Calculations on PtSe4 (P21/c) with rVV10 yield a minimum optical phonon frequency ω_min at the Γ point (imaginary modes negative) of 57.96 cm-1.
Calculations on tetragonal SrCuNiP₂ (No. 119) with PBEsol yield a minimum optical phonon frequency ω_min at the Γ point (imaginary modes negative) of 97.54 cm-1.